DFT results

When MgZnTe2 (P3m1) is calculated with r²SCAN+rVV10, the formation energy from the elements is -0.75 eV atom⁻¹.
We ran DFT-r2SCAN on KBa5Ru2H13O (P4/m) and found that its formation energy from the elements is -0.77 eV atom⁻¹.
We ran r²SCAN+U on potassium orthovanadate (K3VO4) (Pnma) and found that its formation energy from the elements is -2.32 eV atom⁻¹.
We ran DFT-r2SCAN on calcium gallate (CaGa2O4) (Fd-3m) and found that its formation energy from the elements is -2.36 eV atom⁻¹.
When (C2H6)(CH4)(HCl)2(PClF2) (P1) is calculated with r²SCAN+rVV10, the formation energy from the elements is -0.63 eV atom⁻¹.
We ran DFT-r2SCAN on Sr3Ir2O8 (P21/m) and found that its formation energy from the elements is -1.91 eV atom⁻¹.
We ran DFT-r2SCAN on AlB2-type tantalum diboride (P6/mmm) and found that its formation energy from the elements is -0.68 eV atom⁻¹. Measurements on it find a formation enthalpy of -209.2 kJ/mol (hexagonal, 298 K).
We ran DFT-r2SCAN on ThRu4As10P2 (Imm2) and found that its formation energy from the elements is -0.58 eV atom⁻¹.